| formula | symmetry | theory | remark | result |
|---|---|---|---|---|
| BiBaLiI5Cl | P1 | DFT-PBEsol | doubtful | directionally averaged hole effective mass (harmonic mean) 1.074 m₀ |
| Al4Mo2Sc | I4/mmm | DFT-PBEsol | - | mean atomic volume 16.3 Å³ per atom |